Relaxed structures from a DFT study of F on O's site in amorphous Ga-Zn oxide (Ga:Zn = 1:2)

They can include metastable forms and reference structures, such as a clean host or a free molecule. Learned potentials proposed many of the starting structures, and made any amorphous part.

A periodic cell (FGa24O83Zn48, charge +1), relaxed in r2SCAN:
156
Lattice="12.6194 0 0 0 12.6194 0 0 0 12.6194" pbc="T T T"
O 11.611 12.186 0.038
O 3.029 0.026 0.099
O 8.634 12.175 0.236
Zn 1.923 1.625 0.293
O 2.996 3.256 0.311
O 1.296 9.004 0.252
Ga 2.408 10.733 0.267
Ga 10.123 0.599 0.399
O 6.785 9.536 0.355
Zn 11.952 10.341 0.448
Zn 4.231 6.972 0.787
Zn 7.628 7.777 0.934
Zn 4.704 0.535 1.012
O 2.314 6.153 0.952
Zn 8.458 10.439 1.009
O 11.992 3.91 1.108
O 9.479 8.668 1.112
Ga 1.104 7.479 1.249
Ga 5.176 9.874 1.234
Ga 5.895 3.668 1.43
O 11.823 7.2 1.46
Ga 2.951 4.554 1.584
O 4.789 5.174 1.786
O 0.863 1.39 1.876
O 10.406 1.513 2.001
O 5.166 2.105 2.039
O 4.643 8.35 2.084
O 2.204 10.95 2.141
Ga 12.033 2.427 2.212
O 5.194 11.498 2.157
O 11.875 9.97 2.307
Zn 11.502 5.378 2.358
O 7.381 3.862 2.483
Ga 10.768 8.536 2.467
O 7.547 7.048 2.7
F 1.862 7.996 2.856
O 8.06 10.406 2.934
Zn 1.484 12.605 2.937
O 7.878 0.779 3.158
Zn 0.993 9.849 3.158
Zn 6.811 11.89 3.189
Ga 7.945 5.394 3.328
O 3.014 4.06 3.386
O 9.79 5.339 3.428
Zn 4.014 2.332 3.591
Ga 9.591 1.134 3.675
Zn 7.957 8.593 3.712
Zn 3.871 11.443 3.674
O 3.198 0.634 3.804
Zn 7.21 2.434 3.812
Zn 4.652 5.439 3.783
O 0.242 5.795 3.755
O 12.075 3.038 3.915
Zn 4.372 8.493 4.008
O 10.038 8.736 4.148
Zn 9.506 10.779 4.197
O 10.542 12.329 4.247
Zn 1.164 4.112 4.257
Zn 10.493 3.963 4.539
O 6.523 5.266 4.699
O 6.328 8.783 4.802
O 3.421 9.975 4.821
O 1.105 11.768 4.824
O 9.094 2.53 4.864
O 0.632 8.907 4.87
O 5.631 2.241 5.004
O 5.818 11.813 5.027
O 4.33 6.843 5.068
Ga 0.685 6.899 5.14
Zn 2.094 0.86 5.456
Zn 11.942 12.219 5.522
O 1.641 2.741 5.614
Zn 11.346 8.972 5.635
Zn 6.228 6.995 5.71
Ga 1.878 9.997 5.837
Ga 6.598 10.306 5.795
O 8.428 10.542 5.843
Ga 5.358 0.691 6.016
O 1.816 5.691 6.034
Zn 6.015 3.861 6.097
O 11.02 4.038 6.444
Zn 12.503 2.779 6.533
O 12.009 7.341 6.452
O 3.636 0.731 6.704
O 11.174 10.625 6.663
Zn 3.293 6.802 6.76
O 12.12 0.95 6.851
Zn 9.267 3.197 6.868
Zn 2.483 3.973 6.858
O 2.139 8.425 7.11
O 7.557 4.055 7.227
Zn 11.219 5.771 7.241
O 4.388 3.716 7.269
O 7.213 7.146 7.361
Ga 9.424 10.646 7.386
O 6.194 9.981 7.537
O 1.662 10.919 7.47
O 6.071 0.705 7.78
Zn 2.861 12.24 8.105
Ga 7.831 5.595 8.187
Ga 0.624 7.848 8.179
Zn 12.468 10.994 8.238
Zn 10.862 0.737 8.262
Zn 4.257 2.025 8.331
O 1.068 3.302 8.277
O 9.296 12.206 8.275
O 9.65 5.676 8.413
Ga 7.239 8.71 8.406
Zn 7.877 0.831 8.491
O 4.055 6.473 8.47
O 9.03 9.22 8.521
O 9.556 2.196 8.565
O 12.598 6.187 8.667
Zn 2.873 9.549 8.718
Zn 5.735 11.501 8.673
Zn 4.953 4.84 8.811
O 12.154 9.183 8.871
O 3.927 11.044 9.334
O 12.377 -0.001 9.402
Zn 1.098 1.685 9.368
Ga 0.694 4.704 9.444
O 2.941 1.026 9.454
O 6.675 5.455 9.677
O 1.857 8.255 9.748
Zn 10.464 8.722 9.78
O 4.746 3.158 9.998
O 6.312 8.469 9.964
Ga 10.374 5.418 10.102
Zn 3.05 6.791 10.139
O 6.816 11.249 10.204
O 7.589 1.637 10.37
Ga 9.258 2.503 10.366
O 11.8 4.281 10.407
O 2.186 5.051 10.383
Ga 6.064 6.88 10.777
O 10.174 7.056 10.798
O 9.157 4.24 10.864
Zn 0.646 9.244 10.9
Zn 3.728 12.421 10.878
Ga 5.967 2.287 11.071
Zn 3.319 3.814 11.166
Zn 5.82 9.934 11.159
Ga 0.076 12.547 11.235
O 0.666 1.731 11.361
O 1.292 11.137 11.374
O 4.413 6.694 11.522
O 11.397 9.362 11.509
Zn 7.354 12.479 11.489
O 10.364 1.812 11.639
Zn 7.623 4.866 11.661
O 5.451 0.666 11.761
Zn 11.868 3.131 11.958
O 7.184 6.582 12.203
O 6.394 3.555 12.308
O 4.138 10.137 12.332
Zn 10.705 7.775 12.431

A periodic cell (FGa24O83Zn48, charge +1), relaxed in HSE06:
156
Lattice="12.6194 0 0 0 12.6194 0 0 0 12.6194" pbc="T T T"
O 11.575 12.194 0.013
O 3.029 0.031 0.091
O 8.624 12.181 0.235
Zn 1.913 1.624 0.295
O 2.979 3.262 0.316
O 1.329 8.986 0.251
Ga 2.416 10.737 0.271
Ga 10.102 0.609 0.394
O 6.782 9.53 0.365
Zn 11.964 10.364 0.428
Zn 4.216 6.974 0.791
Zn 7.639 7.771 0.932
Zn 4.709 0.53 1.005
O 2.313 6.147 0.969
Zn 8.45 10.444 1.011
O 11.966 3.912 1.101
O 9.484 8.674 1.109
Ga 1.104 7.475 1.248
Ga 5.175 9.874 1.233
Ga 5.895 3.669 1.432
O 11.827 7.203 1.463
Ga 2.958 4.551 1.59
O 4.789 5.171 1.787
O 0.827 1.38 1.856
O 10.394 1.511 1.997
O 5.16 2.111 2.027
O 4.64 8.359 2.086
O 2.198 10.962 2.14
Ga 12.014 2.431 2.197
O 5.192 11.495 2.157
O 11.89 9.969 2.282
Zn 11.501 5.379 2.368
O 7.375 3.867 2.485
Ga 10.777 8.549 2.452
O 7.566 7.046 2.701
F 1.846 7.998 2.853
O 8.061 10.411 2.936
Zn 1.453 12.617 2.938
O 7.873 0.774 3.154
Zn 0.99 9.85 3.16
Zn 6.802 11.884 3.21
Ga 7.949 5.391 3.328
O 3.023 4.057 3.387
O 9.786 5.323 3.435
Zn 4.027 2.324 3.586
Zn 3.817 11.438 3.626
Ga 9.582 1.126 3.666
Zn 7.969 8.597 3.707
O 3.181 0.642 3.79
Zn 7.22 2.43 3.808
Zn 4.657 5.442 3.787
O 0.247 5.798 3.763
O 12.078 3.051 3.89
Zn 4.389 8.5 4.019
O 10.057 8.745 4.131
Zn 9.503 10.778 4.203
O 10.533 12.331 4.242
Zn 1.164 4.107 4.252
Zn 10.495 3.944 4.543
O 6.527 5.26 4.697
O 6.345 8.783 4.808
O 3.413 9.983 4.809
O 1.091 11.785 4.812
O 9.095 2.518 4.859
O 0.641 8.905 4.877
O 5.641 2.229 5.007
O 5.842 11.808 5.047
O 4.345 6.849 5.072
Ga 0.687 6.895 5.146
Zn 2.102 0.868 5.449
Zn 11.931 12.227 5.523
O 1.625 2.745 5.624
Zn 11.352 8.968 5.633
Zn 6.246 6.993 5.705
Ga 1.884 9.989 5.838
Ga 6.612 10.3 5.801
O 8.438 10.524 5.85
Ga 5.366 0.682 6.018
O 1.828 5.701 6.036
Zn 6.02 3.849 6.101
O 11.017 4.039 6.447
O 12.01 7.338 6.445
Zn 12.501 2.776 6.564
O 3.643 0.726 6.693
O 11.173 10.622 6.664
Zn 3.299 6.813 6.76
O 12.091 0.953 6.857
Zn 9.27 3.197 6.873
Zn 2.477 3.978 6.857
O 2.139 8.429 7.112
O 7.561 4.06 7.226
Zn 11.214 5.776 7.243
O 4.387 3.709 7.271
O 7.222 7.141 7.365
Ga 9.429 10.639 7.39
O 6.21 9.969 7.537
O 1.67 10.922 7.455
O 6.067 0.694 7.782
Zn 2.881 12.236 8.094
Ga 7.832 5.592 8.19
Ga 0.63 7.851 8.183
Zn 12.479 10.988 8.23
Zn 10.849 0.722 8.275
Zn 4.265 2.02 8.331
O 1.067 3.307 8.295
O 9.285 12.195 8.273
O 9.647 5.676 8.417
Ga 7.252 8.701 8.406
Zn 7.872 0.826 8.498
O 4.052 6.466 8.471
O 9.036 9.22 8.524
O 9.542 2.187 8.57
O 12.611 6.188 8.651
Zn 2.872 9.549 8.713
Zn 5.74 11.478 8.677
Zn 4.952 4.836 8.81
O 12.162 9.181 8.867
O 3.924 11.046 9.327
O 2.943 1.023 9.444
Zn 1.103 1.682 9.378
Ga 0.692 4.715 9.449
O 12.377 12.612 9.404
O 6.673 5.455 9.673
O 1.862 8.257 9.746
Zn 10.476 8.72 9.783
O 4.738 3.161 10.011
O 6.332 8.459 9.963
Ga 10.367 5.42 10.103
Zn 3.057 6.79 10.141
O 6.81 11.254 10.216
O 7.578 1.648 10.371
Ga 9.245 2.507 10.362
O 11.798 4.3 10.407
O 2.176 5.06 10.393
Ga 6.074 6.876 10.776
O 10.186 7.054 10.798
O 9.153 4.241 10.855
Zn 0.664 9.229 10.92
Zn 3.737 12.431 10.874
Ga 5.963 2.299 11.075
Zn 3.306 3.821 11.174
Zn 5.851 9.917 11.171
Ga 0.06 12.553 11.234
O 0.655 1.728 11.36
O 1.256 11.135 11.419
O 4.426 6.719 11.523
O 11.413 9.348 11.513
Zn 7.347 12.495 11.487
O 10.342 1.825 11.64
Zn 7.63 4.863 11.675
O 5.45 0.681 11.758
Zn 11.851 3.14 11.948
O 7.204 6.587 12.19
O 6.396 3.557 12.314
O 4.143 10.151 12.337
Zn 10.709 7.775 12.431

A periodic cell (FGa24O83Zn48, charge -1), relaxed in r2SCAN:
156
Lattice="12.6194 0 0 0 12.6194 0 0 0 12.6194" pbc="T T T"
O 3.011 0.024 0.074
Zn 1.976 1.716 0.239
O 1.235 9.028 0.245
O 8.542 12.169 0.192
Ga 10.05 0.553 0.327
Ga 2.392 10.748 0.252
O 3.005 3.341 0.37
O 6.74 9.507 0.418
Zn 11.948 10.291 0.448
O 2.218 6.117 0.849
Zn 4.13 6.803 0.867
Zn 7.631 7.772 0.878
Zn 4.665 0.511 1.018
O 11.915 3.867 1.022
Zn 8.409 10.455 1.009
O 9.473 8.695 1.082
Ga 1.063 7.464 1.171
Ga 5.114 9.817 1.291
O 11.782 7.181 1.422
Ga 5.705 3.671 1.478
O 0.814 1.271 1.734
Ga 2.534 4.464 1.816
O 10.374 1.458 1.91
O 4.551 5.105 1.933
O 5.178 2.024 2.066
Ga 12.012 2.344 2.073
O 4.58 8.276 2.111
O 2.189 10.932 2.115
O 5.193 11.463 2.179
Zn 11.494 5.343 2.274
O 11.87 9.936 2.307
O 7.243 3.914 2.492
Ga 10.743 8.52 2.456
O 7.6 7.065 2.633
Zn 1.548 0.001 2.9
F 1.73 7.893 2.85
O 8.086 10.432 2.941
O 7.944 0.751 3.123
Zn 1.009 9.822 3.13
Zn 6.814 11.91 3.212
O 9.809 5.279 3.322
Ga 7.983 5.412 3.305
Ga 9.66 1.126 3.638
Zn 7.961 8.602 3.663
O 3.249 0.669 3.76
Zn 4.32 2.262 3.796
Zn 7.335 2.449 3.776
O 12.021 2.89 3.793
Zn 1.128 3.931 3.779
Zn 4.913 5.557 3.831
Zn 3.961 11.496 3.796
O 0.048 5.7 3.856
Zn 4.404 8.506 4.052
O 10.031 8.734 4.145
Zn 9.512 10.794 4.223
O 10.592 12.318 4.236
Zn 10.6 3.991 4.497
O 4.253 3.959 4.626
O 9.175 2.541 4.798
O 6.779 5.422 4.757
O 6.392 8.821 4.793
O 3.401 9.982 4.812
O 1.148 11.841 4.823
O 0.63 8.947 4.861
O 5.778 11.75 5.045
O 5.994 2.034 5.131
Ga 0.672 6.881 5.089
O 4.462 6.937 5.171
Zn 2.147 0.978 5.397
O 1.602 2.85 5.435
Zn 11.988 12.292 5.523
Zn 11.36 8.996 5.618
Zn 6.356 7.06 5.765
Ga 1.858 10.06 5.828
Ga 6.627 10.302 5.845
O 8.443 10.609 5.887
Zn 5.91 3.845 5.981
Zn 2.884 4.213 5.999
O 1.906 5.909 6.036
Ga 5.455 0.633 6.148
O 11.033 4.04 6.413
O 12.011 7.362 6.44
Zn 0.009 2.877 6.581
O 3.673 0.818 6.679
O 11.18 10.645 6.654
O 12.126 1.028 6.846
Zn 9.242 3.217 6.782
Zn 3.374 6.945 6.822
O 2.136 8.518 7.134
O 7.504 4.017 7.167
Zn 11.219 5.768 7.219
O 4.328 3.798 7.324
O 7.273 7.128 7.442
Ga 9.447 10.657 7.426
O 1.654 11.001 7.458
O 6.185 9.879 7.563
O 6.233 0.413 7.785
Zn 2.935 12.291 8.037
Ga 0.616 7.841 8.129
Zn 10.865 0.782 8.233
Ga 7.815 5.511 8.174
Zn 12.465 11 8.23
O 1.012 3.196 8.322
Zn 3.678 2.396 8.417
O 9.644 5.598 8.399
O 9.367 12.185 8.37
Zn 7.93 0.829 8.475
O 9.503 2.211 8.533
O 4.177 6.637 8.526
Ga 7.24 8.666 8.492
O 12.606 6.175 8.628
O 9.023 9.228 8.552
Zn 2.826 9.613 8.718
Zn 5.755 11.395 8.737
Zn 4.912 4.893 8.809
O 12.149 9.177 8.846
O 3.902 11.081 9.336
O 2.821 1.025 9.438
Zn 0.942 1.62 9.383
Ga 0.717 4.669 9.383
O 12.316 12.583 9.421
O 6.684 5.377 9.684
O 1.847 8.288 9.747
Zn 10.467 8.714 9.771
O 4.603 3.287 10.077
Ga 10.358 5.394 10.092
Zn 3.032 6.836 10.103
O 6.3 8.399 10.051
Ga 9.187 2.506 10.339
O 2.183 5.109 10.305
O 6.819 11.154 10.281
O 7.5 1.69 10.363
O 11.803 4.292 10.376
Ga 6.019 6.767 10.777
O 10.135 7.039 10.773
Zn 3.686 12.485 10.84
O 9.155 4.228 10.914
Zn 0.622 9.25 10.876
Ga 5.844 2.354 11.041
Zn 5.804 9.879 11.239
Ga 0.033 12.517 11.257
O 0.607 1.688 11.388
Zn 3.455 4.3 11.427
O 1.274 11.133 11.359
O 4.373 6.401 11.545
O 11.381 9.33 11.487
Zn 7.254 12.533 11.456
O 10.314 1.757 11.561
O 5.383 0.701 11.72
Zn 7.607 4.79 11.747
Zn 11.82 3.093 11.878
O 7.139 6.525 12.217
O 6.284 3.564 12.357
Zn 10.668 7.754 12.408
O 4.104 10.069 12.367
O 11.509 12.1 12.607

A periodic cell (FGa24O83Zn48, charge -1), relaxed in HSE06:
156
Lattice="12.6194 0 0 0 12.6194 0 0 0 12.6194" pbc="T T T"
O 3.012 0.03 0.069
Zn 1.963 1.714 0.246
O 1.257 9.018 0.243
O 8.542 12.174 0.192
Ga 10.042 0.563 0.326
Ga 2.399 10.755 0.256
O 2.99 3.343 0.361
O 6.737 9.506 0.422
Zn 11.969 10.312 0.432
O 2.214 6.118 0.85
Zn 4.123 6.796 0.869
Zn 7.636 7.772 0.873
Zn 4.671 0.507 1.015
O 11.904 3.865 1.032
Zn 8.406 10.458 1.008
O 9.477 8.703 1.079
Ga 1.062 7.462 1.168
Ga 5.112 9.82 1.287
O 11.784 7.187 1.422
Ga 5.701 3.673 1.483
O 0.802 1.274 1.741
Ga 2.526 4.461 1.808
O 10.373 1.456 1.909
O 4.552 5.103 1.934
O 5.163 2.033 2.059
Ga 12.005 2.348 2.078
O 4.585 8.283 2.106
O 2.187 10.941 2.113
O 5.193 11.46 2.18
Zn 11.492 5.349 2.284
O 11.882 9.938 2.288
Ga 10.752 8.534 2.441
O 7.238 3.915 2.492
O 7.62 7.063 2.627
F 1.727 7.898 2.839
Zn 1.547 0.007 2.903
O 8.087 10.433 2.938
O 7.941 0.749 3.113
Zn 1.01 9.824 3.128
Zn 6.814 11.904 3.221
O 9.801 5.265 3.321
Ga 7.982 5.41 3.3
Ga 9.653 1.12 3.629
Zn 7.971 8.603 3.655
O 3.244 0.669 3.773
Zn 4.318 2.261 3.791
Zn 7.34 2.442 3.773
O 12.014 2.891 3.792
Zn 1.117 3.931 3.795
Zn 4.907 5.545 3.842
Zn 3.953 11.496 3.786
O 0.052 5.711 3.857
Zn 4.411 8.506 4.052
O 10.046 8.742 4.129
Zn 9.508 10.791 4.226
O 10.582 12.317 4.225
Zn 10.586 3.975 4.498
O 4.249 3.952 4.635
O 6.783 5.42 4.748
O 9.17 2.525 4.795
O 6.408 8.818 4.793
O 3.398 9.982 4.807
O 1.142 11.84 4.82
O 0.639 8.942 4.861
O 5.993 2.024 5.128
Ga 0.675 6.873 5.1
O 5.787 11.742 5.051
O 4.473 6.943 5.17
Zn 2.151 0.977 5.407
O 1.591 2.845 5.455
Zn 11.979 12.292 5.512
Zn 11.369 8.988 5.611
Zn 6.368 7.057 5.755
Ga 1.859 10.056 5.822
Ga 6.636 10.294 5.844
O 8.446 10.605 5.89
Zn 5.908 3.834 5.982
Zn 2.882 4.197 6.012
O 1.918 5.905 6.028
Ga 5.462 0.623 6.144
O 11.017 4.049 6.41
O 12.014 7.358 6.436
Zn 12.607 2.868 6.594
O 3.686 0.81 6.686
O 11.177 10.637 6.651
O 12.1 1.019 6.839
Zn 9.24 3.218 6.788
Zn 3.373 6.952 6.814
O 2.129 8.516 7.131
O 7.507 4.028 7.163
Zn 11.211 5.773 7.226
O 4.338 3.787 7.33
O 7.282 7.128 7.439
Ga 9.451 10.653 7.424
O 1.662 10.997 7.447
O 6.199 9.873 7.558
O 6.233 0.408 7.782
Zn 2.938 12.284 8.041
Ga 0.616 7.848 8.131
Zn 10.862 0.775 8.243
Ga 7.814 5.513 8.174
Zn 12.472 10.999 8.22
O 0.937 3.204 8.348
Zn 3.749 2.356 8.418
O 9.638 5.601 8.411
O 9.364 12.177 8.365
Zn 7.93 0.819 8.482
O 9.495 2.204 8.539
O 4.173 6.634 8.521
Ga 7.249 8.66 8.486
O 12.609 6.184 8.621
O 9.024 9.232 8.551
Zn 2.828 9.609 8.709
Zn 5.762 11.381 8.733
Zn 4.907 4.893 8.808
O 12.155 9.18 8.843
O 3.904 11.08 9.329
O 2.829 1.024 9.435
Zn 0.959 1.633 9.402
Ga 0.697 4.685 9.395
O 12.323 12.584 9.419
O 6.678 5.384 9.673
O 1.851 8.29 9.743
Zn 10.474 8.719 9.773
O 6.309 8.393 10.042
O 4.617 3.277 10.083
Ga 10.34 5.407 10.105
Zn 3.035 6.831 10.099
Ga 9.178 2.511 10.338
O 2.181 5.106 10.29
O 6.812 11.162 10.286
O 7.498 1.693 10.366
O 11.799 4.344 10.416
Ga 6.025 6.765 10.77
O 10.126 7.05 10.777
Zn 3.698 12.487 10.841
O 9.141 4.229 10.906
Zn 0.639 9.242 10.889
Ga 5.852 2.357 11.055
Zn 5.828 9.866 11.241
Ga 0.021 12.524 11.253
O 0.594 1.689 11.393
Zn 3.441 4.288 11.415
O 1.249 11.136 11.394
O 4.383 6.412 11.54
O 11.397 9.324 11.489
Zn 7.257 12.538 11.456
O 10.298 1.774 11.567
O 5.389 0.707 11.723
Zn 7.609 4.792 11.768
Zn 11.807 3.105 11.882
O 7.154 6.535 12.199
O 6.289 3.561 12.368
Zn 10.673 7.763 12.407
O 4.109 10.087 12.369
O 11.488 12.108 12.587
